Computed values

With DD-RSH-CAM, we obtain for a Li dopant on a Mo site in 2H-MoS2 (space group P6_3/mmc, no. 194) (remark: a lower state may be missing) a trap level E_t − E_v (2-/-) of 0.88 eV and a trap depth E_c − E_t (2-/-) of 0.58 eV.

Calculations on an In atom (bonded to 6 O at 2.08 to 2.27 Å) in amorphous In2O3 (defect-free, quenched sample 2) with LAK on r2SCAN geometries (remark: such values missed their lab check, which had only other elements; a learned potential made the glass) yield a C_Q (e²qQ/h) of ¹¹⁵In of 200 MHz.